Simulation summary

Calculations on Ba2LaBiO6 in R-3 with WC yield a formation energy of -2.49 eV atom⁻¹.
With PBEsol, we obtain for AlScGe2O7 in C2 a Debye temperature (elastic) of 445.3 K.
With r²SCAN, we obtain for tetragonal Li2PbGeS4 in I-42m, #121 a highest Gamma-point phonon wavenumber of the calculated cell of 390.8 cm⁻¹.
Calculations on monoclinic K2Li4LaAcAs4 in C2/m, #12 ((001) in-plane biaxial strain of +1%, no out-of-plane cell relaxation) with HISS+SOC yield a computed minimum vertical band gap of 1.640 eV.